Q: What does rev-vdW-DF2 give for the SiHOC(CH3)(CHC(CH3)(O)) surface species on Mo(110)?
A: The nearest surface Mo distance from adsorbate C is 2.22 angstrom, the nearest surface Mo distance from adsorbate O is 2.11 angstrom, the nearest surface Mo distance from adsorbate Si is 2.46 angstrom, the length of the longest C-C bond within the adsorbed species is 1.51 angstrom, the length of the longest C-O bond within the adsorbed species is 1.47 angstrom and the adsorbate O–Si bond length is 1.90 angstrom.